Compound	Functional	Theoretical band gap of the bottom layer [eV]	Theoretical band gap of the top layer [eV]
BiOCl on HfS3	HSE06 with r2SCAN's spin-orbit shift	1.94	3.51
bilayer with SnSe₂ on top of PtSeS	HSE06 with r2SCAN's spin-orbit shift	2.11	1.45
bilayer with Mo₀.₇₅W₀.₂₅Te₂ on top of MgAl₂Se₄	HSE06 with r2SCAN's spin-orbit shift	2.10	1.33
HfSe2 on MgAl2Se4	HSE06 with r2SCAN's spin-orbit shift	2.10	1.13